With r²SCAN, we obtain for the (110) facet of orthorhombic HfN4W2 (Pmc2_1) a surface energy γ of 2.53 J/m^2.

Calculations on tetragonal O4Pt2Zr (I4_1/a) (temperature: 300, grain: 50) with Boltzmann equation in PET-MAD, on a structure that the potential relaxed and DFT didn't yield a directionally averaged lattice contribution to the thermal conductivity at 300 K (MLFF + BTE) of 14.58 W/(m·K), a largest eigenvalue of the κ_l tensor at 300 K (MLIP + BTE) of 15.95 W/(m·K), a min. principal κ_L (300 K, BTE, MLIP) of 11.82 W/(m·K), a lattice thermal conductivity anisotropy ratio κ_max/κ_min at 300 K (BTE, machine-learned potential) of 1.35, a direction-averaged LTC in the isotopically pure limit at 300 K (MLP-based phonon BTE) of 14.70 W/(m·K) and a mean ratio of phonon linewidth to phonon frequency at 300 K from the Boltzmann equation with MLIP force constants of 1.05 %.

With HSE, we obtain for monoclinic AgCuSiTe3 (Cc) a calculated band gap of 0.98 eV.

Calculations on rhombohedral Cl2TiZr (R3m) with vdW-DF-cx yield an E_form of -1.37 eV per atom.